Calculated properties

According to HISS, C-site B (BC) (next to 3 Si and 1 Ti) in NbTi2Si2C5 (P3m1) (1 out of 15) has a near-Fermi-level density of states (DOS, window half-width ≈ 0.4 eV) of 0.207 states/eV per atom.
At the r²SCAN level, Rh-site Ag (AgRh) in WRh3 (P6_3/mmc) (1 out of 18) shows a near-Fermi-level density of states (DOS, window half-width ≈ 0.4 eV) of 0.669 states/eV per atom.
According to r²SCAN, Hf-site Nb (Nb_Hf) (site 4 of 4) in Hf4TiV2N7 (R3m) (x_Nb = 8.33%) (remark: doubtful: the cells may differ in a second way, such as a distortion that only some of them made, so their differences needn't come from the stated change) has a near-Fermi-level density of states (DOS, window half-width ≈ 0.4 eV) of 0.395 states/eV per atom, a DOS spin polarization near E_F of 21.05 %, a net spin magnetisation per cell of 7.418 μB and a largest atomic spin magnetic moment of 1.766 μB.
According to r²SCAN, Ba3Ru2ZnO9 (P-3m1) has a near-Fermi-level density of states (DOS, window half-width ≈ 0.4 eV) of 0.613 states/eV per atom.
According to GGA-PBEsol, BaAg3In4 (P4/mmm) has a near-Fermi-level density of states (DOS, window half-width ≈ 0.4 eV) of 0.426 states/eV per atom.
At the AM05 level, Ru5Ni3 (P3m1) shows a near-Fermi-level density of states (DOS, window half-width ≈ 0.4 eV) of 1.220 states/eV per atom.
According to r²SCAN, In substituting for Ge (site 2 of 2) in Sn2Ge4Te7 (R-3m) (1 in 16) has a near-Fermi-level density of states (DOS, window half-width ≈ 0.4 eV) of 0.396 states/eV per atom.
According to AM05, Ca2Zn3Ga4Sn (C222) has a near-Fermi-level density of states (DOS, window half-width ≈ 0.4 eV) of 0.249 states/eV per atom.